{"compound": "silicon-rich hydrogenated amorphous silicon nitride (SiN:H) with 13% H (modelled as Si52N56H16)", "system": "one Ar atom, at one cell's lowest site, centred 2.39 Å from the nearest atom of the undisturbed glass, closest contact Ar to H 2.58 Å", "method": "r2SCAN+rVV10", "remark": "not checked against measurements; the glass is a bond-switching model", "solution energy E_sol (gas-phase reference, negative = bound) [eV]": -0.09, "zero-point energy correction to the solution energy [eV]": 0.01}
{"compound": "Co_i in amorphous MgAl2O4", "system": "charge -1, Fermi level at mid-gap, mean over cells' lowest sites", "method": "HSE06 on r2SCAN geometries", "remark": "not checked against measurements; a learned potential made the glass", "incorporation energy relative to an isolated Co atom [eV]": 1.08}